Simulation summary

reaction IrO₂(OH)(g) + e⁻ → IrO₂(g) + OH⁺(g) + 2e⁻ / B2GP-PLYP-D3(BJ)//ωB97X-D3(BJ) (remark: not checked against measurements) / thermodynamic threshold energy at 0 K: 16.57 eV
the gas-phase dissociative electron attachment e⁻ + Fe(O2CH) → Fe⁻ + O2CH / ωB97M-V//ωB97X-D3(BJ) (remark: not checked against measurements; unsure, as CCSD(T) disagrees; a ground state's spin is unsure) / thermodynamic threshold energy at 0 K: 3.49 eV